crystal, space group, case, method, remark, result
LiZn₂ScO₄, I-42m, -, LDA+U, -, calculated E_g^dir 3.304 eV
SnIn2GeP4, Fmm2, -, LDA, -, DOS within ~0.2 eV of E_F 0.121 states/eV per atom
Fr₃KBr₄, Cmmm, +3% uniaxial strain parallel to [010], HSE06, doubtful, harmonic mean of the directional hole effective masses 1.367 m_e
orthorhombic BaTiO₃, -, under +3% shear between [010] and [100], PBEsol, doubtful, harmonic mean of the directional hole effective masses 1.205 m_e